compound, symmetry, functional, remark, magnetization M [μB/atom]
CdZnS2, P-4m2, r²SCAN+rVV10, -, 0.00
anhydrous carnotite (KUVO6), -, DFT (r2SCAN), -, 0.00
CaHfTeO6, P312, DFT (r2SCAN), -, 0.00
HoMoO4Br, C2/m, r²SCAN+rVV10, 4f moments left out, 0.00
A15 Nb3Sn, Pm-3n, DFT (r2SCAN), the magnetic order is undecided, 0.13
rutile SnO2, P42/mnm, HSEsol, -, 0.00
Bi4TeS5, P21/m, r²SCAN+rVV10, -, 0.00
CuSc5Se4, I4/m, r²SCAN+rVV10, -, 0.00
Cu6InGe, Pmm2, DFT (PBEsol), -, 0.00
Ag2ZnAlF7, Imma, DFT (r2SCAN), -, 0.00
SiPN3, Cc, r²SCAN+rVV10, -, 0.00
Y11FeF36, P1, DFT (r2SCAN), the magnetic order is undecided, 0.10
Fe13Ga3, Amm2, DFT (r2SCAN), -, 2.11
Na2AsS3, C2/m, hybrid DFT (HSE06), -, 0.00
HfBeB4, Cmmm, r²SCAN+rVV10, -, 0.00
Mg4Al, Immm, r²SCAN+rVV10, -, 0.00
CaZn2F6, Pbcn, DFT (r2SCAN), -, 0.00
Mn6Ga2C, Fm-3m, DFT (r2SCAN), -, 0.00
CsErCdTe3, Cmcm, DFT (r2SCAN), 4f moments left out, 0.00
Ba3Ag4Sn4, Immm, DFT (r2SCAN), -, 0.00
Mg3UN4, P2/c, DFT (r2SCAN), -, 0.00
Hf4C3N, R-3m, DFT (r2SCAN), -, 0.00
Mg2TiIr3, P-3m1, DFT (r2SCAN), -, 0.00
La2Pd2In, P4/mbm, DFT (r2SCAN), -, 0.00